With ωB97X-D3(BJ), we obtain for gaseous LaI2(OH) (name: hydroxodiiodolanthanum) a La Hirshfeld charge of 0.88 e, a per-atom I Hirshfeld charge of -0.29 e and a Hirshfeld charge of the hydroxo ligand of -0.30 e. With ωB97X-D3(BJ), we obtain for gaseous La(tBu)Cl2⁻ (doublet, anion of: (tert-butyl)dichlorolanthanum) a La Hirshfeld charge of 0.21 e, a Hirshfeld (stockholder) charge of the tertiary butyl group of -0.37 e, a per-atom Cl Hirshfeld charge of -0.42 e, a spin population (Hirshfeld) of the lanthanum atom of 0.87, a Hirshfeld spin population on the tert-butyl ligand of 0.10 and a Hirshfeld spin population per Cl atom of 0.01. With ωB97X-D3(BJ), we obtain for gaseous LaH(vinyl)2 (name: hydridodivinyllanthanum) a La Hirshfeld charge of 0.85 e, a Hirshfeld atomic charge of the terminal H on the La centre of -0.28 e and a Hirshfeld charge on each vinyl ligand of -0.28 e. With ωB97X-D3(BJ), we obtain for gaseous LaMe2⁺ (singlet, cation of: dimethyllanthanum) a La Hirshfeld charge of 1.39 e and a Hirshfeld fragment charge per coordinated methyl group of -0.19 e. Calculations on gaseous La(vinyl)Cl2⁺ (doublet, rearranged, cation of: dichloro(vinyl)lanthanum) with ωB97X-D3(BJ) yield a La Hirshfeld charge of 1.13 e, a per-atom Cl Hirshfeld charge of -0.23 e, a spin population (Hirshfeld) of the lanthanum atom of 0.08 and a Hirshfeld spin population per Cl atom of 0.01. Calculations on gaseous La(OMe)⁺ (doublet, cation of: methoxolanthanum) with ωB97X-D3(BJ) yield a La Hirshfeld charge of 1.20 e, a net Hirshfeld charge on the methoxide ligand of -0.19 e, a spin population (Hirshfeld) of the lanthanum atom of 1.00 and an OCH3 group spin population (Hirshfeld) of 0.00. Calculations on gaseous LaCl3(SMe2) (name: trichloro(dimethyl sulfide)lanthanum) with ωB97X-D3(BJ) yield a La Hirshfeld charge of 0.72 e, a per-atom Cl Hirshfeld charge of -0.35 e and a Hirshfeld charge on the dimethyl sulfide ligand of 0.32 e. With ωB97X-D3(BJ), we obtain for gaseous La(OMe)3 (name: trimethoxolanthanum) a La Hirshfeld charge of 1.08 e and a Hirshfeld partial charge of each methoxide ligand of -0.36 e.